First-principles data

Q: What does HSE12s give for Sn4S2Se5Te (No. 156)?
A: The computed band gap is 0.00 eV.

Q: What does DFT-PBEsol give for NiPbH6 (No. 166) (-2.4% biaxial strain in the (10-10) plane)?
A: The energy relative to the unstrained cell is 3.151 meV/atom and the mean in-plane stress, positive in tension is -2.355 GPa.